Simulation summary

With MS1, we obtain for Ti4InSiC2 (space group P-6m2, hexagonal) an E_form of -0.76 eV atom⁻¹. Calculations on TiCoSi (space group P-62m, hexagonal) (+2.25% shear strain between [11-20] and [0001]) with MS-B86bl yield a DOS within ~0.2 eV of EF of 0.650 states/eV per atom. Calculations on PdNi2Si6 (space group I4/mmm, tetragonal) with DFT-PBEsol yield a mean atomic volume of 14.0 Å3/atom. With PET-OMat-S (machine-learned potential), we obtain for Cr4InGa (space group P4/nmm, tetragonal) a mean atomic volume of 13.7 Å3/atom. With rVV10, we obtain for ZrVPt2Se8 (space group P2/m) an E_form of -0.57 eV atom⁻¹. Calculations on Cs5AuAs2 (space group R-3m, rhombohedral) with GW (G₀W₀@HSE06) yield a calculated smallest valence-to-conduction band gap at the same k-point of 2.132 eV. With DFT-PBEsol, we obtain for Li6UO6 (space group R-3m) (+3% uniaxial strain along [1-100]) a strain energy of 3.255 meV/atom and a tension-positive uniaxial stress of 3.152 GPa. Calculations on Zr3Ti3Pb2 (space group P-6m2) with DFT-PBEsol yield an E_form of -0.14 eV atom⁻¹. With DFT-r2SCAN, we obtain for Ag2HgSnSe2Te2 (space group C2, monoclinic) an E_form of -0.23 eV atom⁻¹. Calculations on Sr2CuF6 (space group Cmce, orthorhombic) (-0.5% uniaxial strain along [100]) with DFT-r2SCAN yield a calculated energy band gap of 2.52 eV. With v2-sregTM, we obtain for LaNi4Si (space group Cmmm) an optical reflectivity at a wavelength of 589 nm of 59.77 %, a refractive index n (λ = 589 nm) of 2.417, an imaginary part of the refractive index at 589 nm of 3.515, a refractive index n (λ = 193 nm) of 1.502 and an imaginary part of the refractive index at 193 nm of 1.887. Calculations on monoclinic yttrium oxide (+4.5% biaxial strain in the (010) plane) with evGW0@PBEsol yield a calculated energy band gap of 5.63 eV. As measured, unstrained Y2O3 (Ia-3) has a band gap of 5.6 eV (approximate).